Computed values

Formula & Symmetry & System & experiment & Method & Remark & Result \\
\hline
PbCd$_{4}$Se$_{5}$ & I$\bar{4}$ & - & - & r²SCAN & - & lowest optical phonon at the zone centre (negative if imaginary) 40.60 cm⁻¹ \\
Pb$_{4}$Ga$_{4}$GeS$_{12}$ & P$\bar{4}$2$_{1}$c & +3.6% biaxial strain in the (001) plane & - & r²SCAN & - & lowest optical phonon at the zone centre (negative if imaginary) 24.71 cm⁻¹ \\
SnBi$_{2}$HfO$_{6}$ & R3 & - & - & PBEsol & - & lowest optical phonon at the zone centre (negative if imaginary) 71.57 cm⁻¹; mean electronic relative permittivity 7.299; long-wavelength refractive index (mean over directions) 2.702 \\
ordered In$_{0.5}$Sc$_{0.5}$BN$_{2}$ & P3m1 & - & - & r²SCAN & - & lowest optical phonon at the zone centre (negative if imaginary) -55.44 cm⁻¹; mean electronic relative permittivity 6.649; long-wavelength refractive index (mean over directions) 2.579 \\
RuAuF$_{6}$ & P$\bar{3}$1c & - & - & PBEsol & - & lowest optical phonon at the zone centre (negative if imaginary) -31.42 cm⁻¹ \\
ordered VPdGe$_{0.5}$Si$_{0.5}$ & Pmc2$_{1}$ & - & - & PBEsol & - & lowest optical phonon at the zone centre (negative if imaginary) 97.08 cm⁻¹ \\
Cd$_{4}$Mg$_{3}$S$_{2}$Se$_{5}$ & R3m & - & - & PET-OMat-S (machine-learned potential) & - & lowest optical phonon at the zone centre (negative if imaginary) 32.39 cm⁻¹ \\
ordered Mg$_{0.25}$Zn$_{0.75}$Po & P$\bar{4}$3m & - & - & PBEsol & - & lowest optical phonon at the zone centre (negative if imaginary) 33.28 cm⁻¹ \\
Lu$_{2}$ScAuO$_{6}$ & P$\bar{1}$ & - & - & SevenNet-0 (machine-learned potential) & - & lowest optical phonon at the zone centre (negative if imaginary) 90.05 cm⁻¹ \\
Sr$_{2}$Pd$_{3}$ZnGe$_{4}$ & P$\bar{4}$m2 & - & - & PBEsol & - & lowest optical phonon at the zone centre (negative if imaginary) 40.62 cm⁻¹ \\
C$_{28}$H$_{20}$N$_{2}$O$_{2}$S$_{2}$ & P2$_{1}$/c & at 1.5 GPa & - & rVV10 & - & lowest optical phonon at the zone centre (negative if imaginary) 36.24 cm⁻¹ \\
Ba$_{3}$Pd$_{2}$P$_{4}$ & C2/m & - & - & PET-OMat-S (machine-learned potential) & - & lowest optical phonon at the zone centre (negative if imaginary) 73.78 cm⁻¹ \\
NaCl-type chromium monocarbide & - & -1% biaxial strain in the (001) plane & - & r²SCAN & doubtful & lowest optical phonon at the zone centre (negative if imaginary) 411.5 cm⁻¹ \\
Ti3NP & I4/mcm & - & - & MACE-MPA-0 (machine-learned potential) & - & lowest optical phonon at the zone centre (negative if imaginary) -80.72 cm⁻¹ \\
YCrCo$_{6}$ & P4/mmm & - & - & PET-OMat-S (machine-learned potential) & - & lowest optical phonon at the zone centre (negative if imaginary) 86.68 cm⁻¹ \\
Al4BNP4 & R3m & - & - & MACE-MPA-0 (machine-learned potential) & - & lowest optical phonon at the zone centre (negative if imaginary) 71.45 cm⁻¹ \\
Ti2BAs & Cmcm & - & - & HSE06 & - & lowest optical phonon at the zone centre (negative if imaginary) 91.11 cm⁻¹ \\
ordered Al$_{0.5}$Ga$_{0.5}$Sb$_{0.75}$As$_{0.25}$ & P3m1 & - & - & PET-OMat-S (machine-learned potential) & - & lowest optical phonon at the zone centre (negative if imaginary) 37.93 cm⁻¹ \\
CrSn$_{2}$TaO$_{8}$ & Immm & - & - & PBEsol & - & lowest optical phonon at the zone centre (negative if imaginary) 76.68 cm⁻¹ \\
Zr$_{2}$SnSe$_{6}$ & P$\bar{3}$1m & - & - & BEEF-vdW & - & lowest optical phonon at the zone centre (negative if imaginary) 33.13 cm⁻¹ \\
Ca$_{3}$ZnO & Pm$\bar{3}$m & - & - & LDA & - & lowest optical phonon at the zone centre (negative if imaginary) 108.7 cm⁻¹ \\
RbY$_{2}$TlSe$_{4}$ & P$\bar{6}$m2 & - & - & PBEsol & - & lowest optical phonon at the zone centre (negative if imaginary) 37.99 cm⁻¹ \\
FeRh$_{4}$Zn$_{2}$Sn & P4/mmm & - & - & LDA & - & lowest optical phonon at the zone centre (negative if imaginary) 96.38 cm⁻¹ \\
TaNbCo3Al3 & P4mm & - & - & MACE-MPA-0 (machine-learned potential) & - & lowest optical phonon at the zone centre (negative if imaginary) 109.8 cm⁻¹ \\
CaLaGeSn & Amm2 & - & - & PET-MAD-S 1.6 (machine-learned potential) & - & lowest optical phonon at the zone centre (negative if imaginary) 70.89 cm⁻¹ \\
TiNi$_{3}$ & I4/mmm & - & - & PET-OMat-S (machine-learned potential) & - & lowest optical phonon at the zone centre (negative if imaginary) 183.9 cm⁻¹ \\
wurtzite aluminum arsenide & P6$_{3}$mc & -1% uniaxial strain along [0001] & unstrained AlAs (F-43m): refractive index = 2.97 (at 900 nm); unstrained AlAs (phase not stated): electronic permittivity = 8.16 (printed as refractive index squared) & PBEsol & - & lowest optical phonon at the zone centre (negative if imaginary) 65.40 cm⁻¹; mean electronic relative permittivity 9.502; long-wavelength refractive index (mean over directions) 3.083 \\
Ta4Fe2NiPdSn4 & I-4 & - & - & PBEsol & - & lowest optical phonon at the zone centre (negative if imaginary) 91.50 cm⁻¹ \\
TiPt2Al5 & I4/mmm & - & - & PBEsol & - & lowest optical phonon at the zone centre (negative if imaginary) 78.97 cm⁻¹ \\
NaLi$_{2}$IrH$_{6}$ & P$\bar{3}$m1 & - & - & PBEsol & - & lowest optical phonon at the zone centre (negative if imaginary) -319.9 cm⁻¹; mean electronic relative permittivity 3.171; long-wavelength refractive index (mean over directions) 1.781; birefringence (extraordinary less ordinary index) -0.209 \\
Ti$_{4}$SnS$_{10}$ & C2/m & - & - & PET-OMAD-S+D3(BJ) (machine-learned potential) & - & lowest optical phonon at the zone centre (negative if imaginary) 52.86 cm⁻¹ \\
ScVSb & I4/mmm & - & - & PBEsol & - & lowest optical phonon at the zone centre (negative if imaginary) 90.96 cm⁻¹ \\